| formula | space group | system | theory | remark | result |
|---|---|---|---|---|---|
| Hf₃ZrO₈ | I4̄2m, tetragonal | - | DFT-PBE | - | crystal density 9.238 g/cm^3; length of lattice vector a 5.087 Å; lattice parameter c 10.48 Å; mean bond length at the Zr site for 4-fold coordination 2.080 Å; mean bond length at the Hf site for 4-fold coordination 2.063 Å |
| NbMoCSi | P3m1, trigonal | boron dopant on a carbon site, 25% B-doped | AM05 | doubtful: the average over energy may be far from the value at the Fermi level itself, and can even change the other way | density of states N(E) averaged over approximately E_F ± 0.4 eV 0.617 states/eV per atom |
| Sr₂TiSnO₆(1 0 0) slab | I4/m, tetragonal | 5.5 Å thick layer | DFT (LDA) | - | mean nearest-neighbour distance 1.990 Å; film thickness (nucleus to nucleus) 4.721 Å; minimum distance between any two atoms 1.746 Å |
| O₃I | P1̄, triclinic | sheet, 1-layer | PBE0@PBE | - | CBM depth below vacuum 5.48 eV |
| SnGe₇Se₅Te₂S | Pm, monoclinic | - | DFT (LDA) | - | orientationally averaged effective hole mass (harmonic average) 0.406 m₀ |
| NaLiTa₂O₆ | R3, rhombohedral | - | DFT-PBE | - | orientationally averaged effective hole mass (harmonic average) 2.695 m₀; energy of mixing ΔE_mix (reference states: LiTaO₃ and NaTaO₃, both in space group R3c) 18.5 meV per atom |
| In₂SeS | R3m, rhombohedral | bromine dopant on a sulfur site (site 2 of 2), 1/8 substitution | PBE+D3(BJ) | doubtful: the moment doesn't fit the electron count, so bands are partly filled on this k-mesh | theoretical maximum gap around the Fermi energy 0.313 eV; theoretical E_LUMO − E_HOMO 0.000 eV |
| Al2PSb | R3m | neutral F interstitial, 28-atom cell, from the pure elements | r2SCAN+D4 | - | E_form -3.40 eV |
| WGeSi | I4mm, tetragonal | - | PET-OMAD-S (machine-learned potential) | - | average volume per atom 14.1 Å^3/atom |
| Sn₅Si₄Ge | R3m, rhombohedral | - | PET-OMat-S (machine-learned potential) | - | G_VRH 24.76 GPa; Hill-averaged Young's modulus 63.18 GPa; elastic tensor component C11 76.45 GPa; elastic tensor component C12 27.75 GPa; elastic tensor component C13 29.75 GPa; elastic tensor component C33 98.12 GPa |
| SrPbHf₂O₆ | I4̄2m, tetragonal | vanadium dopant on a hafnium site, 1/8 substitution | optB88-vdW+U | - | total magnetic moment per cell 1.002 μB; max. atomic spin moment m_s 1.135 μB |
| O3-NaScO2 | R-3m | neutral Sc vacancy, 28-atom cell | DFT-PBE | - | average nearest-neighbor outward relaxation at the defect site 0.222 Å; maximum host-atom displacement Δr_max 0.226 Å |
| Ga₂NAs(112̄0) slab | P3m1, trigonal | 5.4 Å thick layer | DFT-PBEsol | - | VBM depth below vacuum 5.07 eV |
| CuAl₄ | - | (001) film, ~12 Å slab cut parallel to {311} of the cubic parent structure, with Sn occupying the outermost Al sites | DFT-PBE | doubtful | density of states N(E) averaged over approximately E_F ± 0.2 eV 0.303 states/eV per atom |
| CsRbCl₂ | P4/mmm, tetragonal | - | DFT (r2SCAN) | - | average volume per atom 39.6 Å^3/atom |
| InAlAsSb(112̄0) slab | R3m, rhombohedral | 8.7 Å thick layer | DFT-PBE | - | theoretical E_gap 0.92 eV |